Computed values

According to HSE06+D3, CS<sub>2</sub> (Pnma, No. 62) (remark: doubtful) has an electron band mass of 1.54 m₀.
According to TASK, Al2CS (I-42d) has an electron band mass of 0.31 m₀.
According to PBEsol, tetragonal SrSnO3 (I4/mcm) (-1.5% biaxial strain in the (001) plane) has an electron band mass of 0.30 m₀.
According to PBEsol, InAl<sub>5</sub>As<sub>5</sub>Sb (Cm, No. 8) (lattice fixed to that of InAl<sub>5</sub>P<sub>5</sub>Sb) (remark: doubtful) has an electron band mass of 0.30 m₀.
At the r2SCAN+rVV10 level, MoH<sub>3</sub>F<sub>3</sub> (R3m, No. 160) shows an electron band mass of 2.81 m₀.
According to r²SCAN, Pb<sub>3</sub>Nb<sub>2</sub>O<sub>8</sub> (R-3m, No. 166) (lattice fixed to that of Ba<sub>3</sub>Nb<sub>2</sub>O<sub>8</sub>) has an electron band mass of 1.60 m₀.
At the r2SCAN+D3(BJ) level, Bi2Sb2Se3Te3 (R-3m) (R-3m order with 20% unlike pairs) (remark: doubtful: the gap is so narrow that the bands may be inverted) shows an electron band mass of 0.21 m₀.
At the rVV10 level, RhC6N6H3 (P-31m) (+2.4% biaxial strain in the (0001) plane) (remark: doubtful: it relaxed to a cell whose proportions differ from the given one's by over 8%) shows an electron band mass of 2.10 m₀.
At the rVV10 level, C10H16N2O2 (P-1) (at 1 GPa) shows an electron band mass of 2.20 m₀.
At the r²SCAN level, AuAgCl<sub>6</sub> (P312, No. 149) (remark: doubtful: the gap is so narrow that the bands may be inverted) shows an electron band mass of 1.06 m₀.
At the PBEsol level, Be<sub>2</sub>Ge<sub>2</sub>P<sub>3</sub>Sb (C2, No. 5) (remark: doubtful: the gap is so narrow that the bands may be inverted) shows an electron band mass of 0.31 m₀.
At the r²SCAN level, Hf<sub>6</sub>N<sub>6</sub>TeS<sub>2</sub> (P-31m, No. 162) shows an electron band mass of 0.43 m₀.
According to rVV10, C<sub>12</sub>H<sub>8</sub>N<sub>2</sub>O<sub>4</sub> (P-1, No. 2) (pressure: 2 GPa) has an electron band mass of 0.90 m₀.
According to LDA, HfTiO4 (P-421m) (+1% biaxial strain in the (001) plane) (remark: doubtful) has an electron band mass of 2.98 m₀.
At the r2SCAN+D3(BJ) level, C<sub>12</sub>F<sub>8</sub>N<sub>4</sub>O<sub>2</sub> (C2/m, No. 12) (remark: doubtful) shows an electron band mass of 5.59 m₀.
According to r²SCAN, ordered In<sub>0.5</sub>Ga<sub>0.5</sub>Te (P3m1, No. 156) has an electron band mass of 0.11 m₀.
According to SG4, TaNbI<sub>6</sub>Br<sub>2</sub> (C2, No. 5) (+1.5% strain along [010], no Poisson relaxation) has an electron band mass of 1.77 m₀.
According to r²SCAN, SrCdGeSe4 (Ama2, No. 40) has an electron band mass of 0.46 m₀.
According to MVS, CdZn5Se2Te4 (P3m1) has an electron band mass of 0.23 m₀.
At the HSE06 level, Y<sub>3</sub>LuC<sub>3</sub> (Cc, No. 9) shows an electron band mass of 0.24 m₀.
At the MS0 level, C<sub>9</sub>H<sub>9</sub>ClO<sub>3</sub> (P2<sub>1</sub>, No. 4) (pressure: 0.5 GPa) (remark: doubtful) shows an electron band mass of 6.27 m₀.
At the PBEsol+D3(BJ) level, C<sub>10</sub>H<sub>6</sub>Tl<sub>2</sub>F<sub>4</sub>N<sub>4</sub> (C2/m, No. 12) (pressure: 3 GPa) shows an electron band mass of 1.52 m₀.
According to PBEsol, Cd<sub>2</sub>InSbO<sub>6</sub> (R3, No. 146) (+2.25% strain along [0001], no Poisson relaxation) has an electron band mass of 0.14 m₀.
At the r²SCAN level, CaGa4O7 (C2/c) (+1.5% uniaxial strain along [010], other dimensions held) shows an electron band mass of 0.36 m₀.